First-principles data

ordered K0.5Li0.5Si (I-42d) / r2SCAN / ΔE_f: -0.12 eV atom⁻¹
yavapaiite-type BaMo(PO4)2 / r2SCAN / mass per unit volume: 4.12 g/cm3 / E_hull (compound itself excluded from the hull): -15 meV/atom / E_coh per atom: 5.69 eV atom⁻¹